Calculated properties

With PBEsol, we obtain for rock-salt HfC (Fm-3m) (+1.5% uniaxial strain along [110], other dimensions held) a density of states within about 0.2 eV of the Fermi level of 0.145 states/eV per atom, a Drude plasma energy (mean over directions) of 3.545 eV, a resistivity times mean free path, ρλ (mean over directions) of 26.90 10⁻¹⁶ Ω m², an energy relative to the unstrained cell of 4.082 meV/atom and a uniaxial stress, positive in tension of 7.122 GPa. Calculations on HfSnSe3S (Cm) with HSE06+D3(BJ) yield a hole mass (harmonic mean over directions) of 0.330 m_e and an energy of mixing from HfSnS4 and HfSnSe4 in the P3m1 structure of 4.981 meV/atom. Calculations on Rb₂CrH₅ (P4/mmm, tetragonal) with PBEsol (remark: not the ground state) yield an elastic constant C44 of 15.33 GPa, a largest spin moment on one atom of 2.269 μB, a Poisson's ratio (Hill average) of 0.219, a longitudinal speed of sound in a polycrystal of 3.830 km/s, a transverse speed of sound in a polycrystal of 2.297 km/s and an elastic Debye temperature of 291.6 K. Calculations on Cd₂MgZn₃S₆ (P1, triclinic) with r2SCAN yield a static dielectric constant of 8.4.